Calculated properties

Calculations on Au2Fe3 (space group I4/mmm) with DFT (r2SCAN) yield a nearest neighbours (Fe–Fe) of 2.50 Å and a nearest neighbours (Fe–Au) of 2.68 Å.

Calculations on CSc3Se2 (space group Immm) with DFT (r2SCAN) yield a plasma frequency of 3.50 eV, a rms Fermi velocity of 4.97 ×10⁵ m/s, a resistivity times mean free path of 20.7 ×10⁻¹⁶ Ω m², a lowest plasma frequency of 2.52 eV, a highest plasma frequency of 4.20 eV and a resistivity times mean free path along best axis of 15.6 ×10⁻¹⁶ Ω m².

With DFT (r2SCAN), we obtain for Ga2Pd9Sn (space group P4/mmm) a states at the Fermi level per eV per atom of its element (Pd 4d) of 0.79, a states at the Fermi level per eV per atom of its element (Ga 4s) of 0.22, a states at the Fermi level per eV per atom of its element (Ga 4p) of 0.17, a states at the Fermi level per eV per atom of its element (Sn 5s) of 0.17 and a states at the Fermi level per eV per atom of its element (Sn 5p) of 0.22.

Calculations on GaMg5Zn4 (space group P4/mmm) with DFT (r2SCAN) yield a permittivity at 633 nm (ε1) of -26 and a permittivity at 633 nm (ε2) of 7.3.

With DFT (r2SCAN), we obtain for Al18Mg3V2 (space group Fd-3m) an interband ε2 (3 eV) of 27 and an interband ε2 (5 eV) of 6.0.

With r²SCAN+rVV10 shifted to the HSE06 gap, we obtain for Br6CsGeY (space group P312) an onset of direct absorption at 1 per μm of 4.45 eV, a computed onset above band gap of 0.02 eV, an onset of direct absorption at 10 per μm of 4.49 eV, a direct absorption at 589 nm of 0.00 per μm and an efficiency of an ideal solar cell 0.5 μm thick by direct absorption of 0.0 %.

With DFT (r2SCAN), we obtain for Nd3Pd5Sn5 (space group C2/m) an electrons per atom (filled shells, Nd 5d) of 2.2, a band centre from the Fermi level (filled shells, Nd 5d) of -2.41 eV, an electrons per atom (filled shells, Pd 4d) of 9.3, a band centre from the Fermi level (filled shells, Pd 4d) of -3.22 eV, an electrons per atom (filled shells, Sn 5s) of 1.4 and a band centre from the Fermi level (filled shells, Sn 5s) of -7.65 eV.

With r²SCAN+U, we obtain for orthorhombic perovskite CaCoO3 (space group Pnma) a quadrupole coupling size (Co) of 96.2 MHz and a highest NQR line (Co) of 20.6 MHz.